First-principles data

Crystal	Symmetry	Case	Theory	Remark	Work function [eV]
GeTe	-	(10-10) film, about 7 Å thick, with Se for the outermost Te	HSEsol	doubtful: the step to a band edge, which was taken from another method's bands, may not hold here	4.76
rhombohedral PtTe	No. 166	sheet, 3 layers	rev-vdW-DF2	-	4.77
cubic SnMn2W	No. 225	(1 1 0) face, 8.6 Å film	PBE	doubtful	4.46
monoclinic ordered W0.8Mo0.2	No. 12	(1 0 0) face, 19.3 Å film	PBEsol	-	4.39
orthorhombic Pd3B	No. 62	(0 0 1) face, 4.8 Å film	PBE	-	4.79
rhombohedral Sn2TiS3Se3	No. 146	sheet, 1 layer	PBE+D3(BJ)	doubtful	5.94
orthorhombic Ta2ZrC3	No. 71	(0 1 0) face, 9.1 Å film	PBE	-	3.37
rhombohedral Si2CGe	No. 160	(11-20) face, 8.5 Å film	PBEsol	-	4.54
BiGa	-	(110) film, about 11 Å thick, with P for the outermost Bi	PBE+D3(BJ)	-	4.63
CoNiSi2	Pmm2	(110) surface, 6.6 Å film	PBE	-	4.81
rhombohedral InSbTe3	No. 160	sheet, 3 layers	LDA	doubtful	4.56
FeB	-	(001) film, about 7 Å thick, with Al for the outermost B	PBEsol	-	4.03
monoclinic VBiS2Se2	No. 6	sheet, 2 layers	vdW-DF-C09	-	5.57
MnP-type NiGe	-	(1 0 0) face, 5.4 Å film	LDA	-	4.46
orthorhombic MoP2	No. 36	(1 0 0) face, 9.4 Å film	PBEsol	-	4.42
NbW	Cmmm	(010) surface, 11.3 Å film	PBE	-	4.59
tetragonal TaAs	No. 109	(1 0 0) face, 5.1 Å film	PBE	-	4.64
RuGeO4	Cmmm	(010) surface, 9.5 Å film	PBEsol	-	6.20
orthorhombic CuCoSi2	No. 26	(0 1 0) face, 11.3 Å film	PBEsol	-	4.06
Mn2BaP2	-	(101) film, about 11 Å thick, with Sb for the outermost P	PBE	-	4.25
CuZn	R-3m	(11-20) surface, 5.2 Å film	PBEsol	-	4.11
BiScSe2Te	R3m	sheet, 3 layers	optB88-vdW	doubtful	5.99
tetragonal Al3NiRu	No. 107	(1 1 0) face, 8.6 Å film	r2SCAN	-	4.65
L10 AuCu	P4/mmm	(110) surface, 4.0 Å film	PBEsol	-	5.09
ZrHf2S2Se4	-	Sc-on-Hf substitution (next to 1 S and 5 Se) in a sheet, 1 in 6	PW91	-	6.16
monoclinic MoVGe4	No. 11	(1 0 0) face, 6.3 Å film	PBE	-	4.54
hexagonal Ga4YLi	No. 187	(11-20) face, 6.5 Å film	r2SCAN	-	4.32
Ir2Al9	P21/c	(001) surface, 4.4 Å film	PBE	-	4.41
Cu3Sn	P63/mmc	(0001) surface, 4.3 Å film	WC	-	4.46
Co2NiSi6	I4/mmm	(100) surface, 7.6 Å film	PBEsol	-	5.16
monoclinic V2Ti2CN	No. 12	(1 0 0) face, 6.8 Å film	PBEsol	-	3.61
trigonal ScGe2SbS5	No. 156	sheet, 2 layers	LDA	doubtful	6.53